Compound & Space group & System & Theory & Remark & Quadrupole coupling constant e²qQ/h for ⁵¹V [MHz] \\
\hline
bixbyite In2O3 & - & indium-site vanadium, charge 0, spin 1, on the In site with 6 O at a mean 2.19 Å, about C2 symmetry, nucleus: V with 6 O at 2.02 to 2.15 Å, part of the defect and with the most spin & PBEsol on HSE06 geometries & not checked against measurements & 6.42 \\
m-HfO2 & - & hafnium-site vanadium, charge 0, spin 1/2, about C1 symmetry, nucleus: V with 7 O at 1.84 to 2.34 Å, part of the defect and with the most spin & PBEsol on HSE06 geometries & not checked against measurements & 9.50 \\
diamond cubic Si & Fd-3m & Au on Si's site next to interstitial vanadium (V, which isn't a vacancy), charge 0, spin 1, about C3v symmetry, nucleus: V with 9 Si at 2.46 to 2.75 Å and 1 Au at 2.58 Å, part of the defect and with the most spin & r²SCAN on HSE06 geometries & not checked against measurements & -0.44 \\